Simulation summary

| Compound | Symmetry | System | Functional | Remark | Result |
|---|---|---|---|---|---|
| nitrogen at the coincidence-lattice interface of iridium (111) with the titanium-terminated (111) face of TiN | - | 1.02 nm² of interface per solute atom, surface cell ratio 16:13, relative rotation 13.9°, residual TiN strain 0.8% / 0.8% | PBEsol | the same calculation in r2SCAN missed its lab check; an idealized interface, with no sites tried inside the TiN; the conductor would break within itself first | Rice-Wang change in the work of separation per solute atom (negative if embrittling) (solute on the TiN fracture surface) -2.60 eV |
| amorphous Si2N2O with 1.7 × 10¹⁴ NH2/cm², 3.4 × 10¹⁴ OH/cm² and 3.4 × 10¹⁴ NH/cm² | - | etch step (*NH)2(*O)Si(OH) + HCl(g) → (*NH)(*O)SiCl(OH) + *NH2 (HCl breaking the Si-N back bond), at the silicon atom that originally has 1.62 and 1.66 Å Si-O bonds and 1.70 and 1.73 Å Si-N bonds, losing the 1.73 Å bond, 1.18 nm² per cell | RPBE//r2SCAN+rVV10 | not checked against measurements; a proton is already shared or passed in the adsorbed state; one patch of a glass that a learned potential made; one site of one small amorphous model; the surface is metastable, as it has a lower form | adsorption energy before reaction (negative if bound) -0.31 eV |
| rhombohedral YOF | R-3m | P on F's site | HSE06 | - | distance from the P atom to its nearest neighbour, O (charge 0) 1.80 Å; displacement of the P atom from the lattice site (charge 0) 0.81 Å; distance from the P atom to its nearest neighbour, Y (charge -1) 2.55 Å; displacement of the P atom from the lattice site (charge -1) 0.13 Å; distance from the P atom to its nearest neighbour, Y (charge -2) 2.49 Å; displacement of the P atom from the lattice site (charge -2) 0.12 Å |
| polycrystalline fcc Al interconnect with a 1 nm non-conducting liner | - | trench twice as deep as wide, 295 K, diffuse walls, no grain boundaries | LAK + a Boltzmann-Landauer line model | not checked against measurements; some of the line model's inputs missed their lab checks | resistance per length (12 nm wide trench) 259 Ω/μm |
| interstitial hydrogen in amorphous indium gallium oxide (In:Ga = 2:1) | - | 180-atom supercell, sample 5 | r2SCAN | a learned potential made the glass; the activation energy is too high, to judge by measurements | long-range migration barrier from the deepest site (charge +1) 1.28 eV |
| Ag | Fm-3m | Zr on Ag's site | LAK + defect scattering theory | - | residual resistivity in the dilute limit 12.6 μΩ cm per at.% |
| wurtzite Al0.67Sc0.33N with Mg on 4.17% of the cation sites and Si on 4.17% of the cation sites | - | stress-free, one quasi-random Al28Sc16Si2Mg2N48 cell | r2SCAN | the same calculation in r2SCAN+rVV10 missed its lab check | optical permittivity perpendicular to c 4.95; optical permittivity along c 5.19 |
| Co1 Si2 | Fm-3m | unsupported 0.71-nm-thick nanosheet with (100) faces, made, 5 atomic planes, Si termination on each side, ordered H adsorption on the top surface at 7.1 atoms nm⁻² | PBEsol on rescaled r2SCAN geometries | - | density of states at the Fermi level (per atom of the conductor) 0.321 states/(eV atom) |